| crystal | space group | system | method | calculated band gap [eV] | measured |
|---|---|---|---|---|---|
| trigonal HfPt$_{2}$Se$_{5}$Te | P3m1, no. 156 | ε$_{biax}$ = +1.5% in the (0001) plane, all other strains zero | HSE06 | 0.3 | - |
| FeCoPt5 | R3m | +1% uniaxial strain along [0001] | PBEsol+DMFT | 0.0 | - |
| tetragonal NiMo$_{7}$ | P4/mmm, no. 123 | using the TiMo$_{7}$ cell parameters | LDA | 0.0 | - |
| trigonal Ga$_{4}$NP$_{3}$ | P3m1, no. 156 | 12 GPa | HSE06 | 0.2 | - |
| Y3RhZn2 | P4/mmm | - | HSE06 | 0.0 | - |
| trigonal In$_{2}$Sb$_{7}$ | P$\bar{3}$1m, no. 162 | - | HSE06 | 0.0 | - |
| cubic ordered Sn$_{0.5}$Si$_{0.5}$O$_{2}$ | F$\bar{4}$3m, no. 216 | - | HSE06 | 5.0 | - |
| monoclinic C$_{2}$H$_{8}$IN | C2/m, no. 12 | 1.5 GPa | HSE06+D3(BJ) | 5.9 | - |
| orthorhombic-I HfO2 | Pbca | +2% uniaxial strain along [100] | HSE06 | 5.9 | unstrained HfO2 (amorphous): band gap 5.7 eV (electron energy loss spectroscopy) |
| orthorhombic V$_{2}$Pt$_{3}$ | Immm, no. 71 | under biaxial strain of +1.5% in the (100) plane | PBEsol | 0.0 | - |
| monoclinic C$_{4}$HN$_{5}$ | P2$_{1}$/c, no. 14 | uniaxially strained by +1.5% along [100], zero transverse strain | DD-RSH-CAM | 7.1 | - |
| rhombohedral ordered In$_{0.25}$Al$_{0.75}$Sb$_{0.5}$As$_{0.5}$ | R3m, no. 160 | ε$_{biax}$ = -2.25% in the (0001) plane, all other strains zero | r2SCANh | 0.7 | - |
| C4O2S4 | P21/c | at 1.5 GPa | r2SCAN+D3(BJ) | 2.6 | - |
| tetragonal Sc$_{4}$CGa$_{2}$ | I4/mmm, no. 139 | - | HSE06 | 0.0 | - |
| Ru | - | +1.5% uniaxial deformation along [11$\bar{2}$0] | HSE06 | 0.0 | unstrained Ru (hexagonal, P63/mmc): band gap 0 eV (a metal, no gap) |
| tetragonal TaNi$_{4}$Al$_{5}$ | P4/mmm, no. 123 | - | rMS-RPBEl | 0.0 | - |